{"compound": "Ti2GaN", "space_group": "P63/mmc", "system": "Sn substituting for Ga, 1 in 8", "method": "HSE", "energy of substitution [eV]": 0.52}
{"compound": "CuSbTe", "space_group": "Pnma, #62", "system": "manganese dopant on a copper site, 1 in 8", "method": "PBEsol+SOC", "remark": "doubtful: the moment doesn't fit the electron count, so bands are partly filled on this k-mesh", "M_tot per cell [μB]": 4.399, "max. atomic spin moment ms [μB]": 3.921, "largest absolute orbital contribution to an atom's magnetic moment [μB]": 0.027}
{"compound": "Sn2Co", "space_group": "I4/mcm, #140", "system": "sodium dopant on a cobalt site, 1 in 8", "method": "PET-OMat-S (machine-learned potential)", "energy of substitution [eV]": 1.06}
{"compound": "(1 0 0)-oriented Al3Y2Si2 surface", "space_group": "C2/m, #12", "system": "9.9 Å film", "method": "r²SCAN", "surface energy γ [J/m²]": 1.31}
{"compound": "(0 0 1)-oriented ZrGd2O5 surface", "space_group": "Cmcm, #63", "system": "5.4 Å film", "method": "HSEsol", "max. atomic spin moment ms [μB]": 6.866}
{"compound": "(11-20)-oriented AlHf4C2Se surface", "space_group": "P-6m2, #187", "system": "5.0 Å film", "method": "r2SCAN+SOC", "vacuum work function [eV]": 3.65}
{"compound": "(11-20)-oriented CaBaAs2 surface", "space_group": "P-6m2, #187", "system": "7.1 Å film", "method": "r²SCAN", "remark": "doubtful: the cells may differ in a second way, such as a distortion that only some of them made, so their differences needn't come from the stated change", "vacuum work function [eV]": 2.68}
{"compound": "ZrHf3O2", "space_group": "Imma, #74", "method": "GGA-PBEsol", "formation energy from the elements [eV/atom]": -1.78}